First-principles data

The band of the symmetric C-H stretch of CH3 bonded to N (2 modes per cell) at the reacting site after the step O-H* + SiMe2(NMe2)2 → O-SiMe(NMe2)2* + CH4 on amorphous SiO2 with 4.1 OH per nm² (1.5 nm² cell) was studied in r2SCAN+rVV10 (remark: one small patch, and a learned potential made the glass; the product may have lower forms), where its average length of the stretching bonds equals 1.098 angstrom and its interatomic force constant along the bond axis, from the Cartesian Hessian equals 28.3 eV/Å².

Within rev-vdW-DF2, the band of the symmetric Ge-H stretch of GeH3 bonded to Si (one mode per cell) at the reacting site after the step GeH4(g) → GeH3* + H* (at the two atoms of one dimer (bare Si and bare Si)) on clean Si(001)-(2×1) surface (2.4 nm² cell) (remark: the product may have lower forms) is found to have an average length of the stretching bonds of 1.543 angstrom.

Within GGA-PBEsol, the band of the symmetric N-H stretch of weakly hydrogen-bonded NH2 bonded to Si (3 modes per cell) at the reacting site before the step N-H* + Hf(OMe)4 → N-Hf(OMe)3* + MeOH on (0001) surface of β-Si3N4 bearing 6.0 NH2 and 6.0 NH per square nanometer (1.5 nm² cell) is found to have an average length of the stretching bonds of 1.023 angstrom.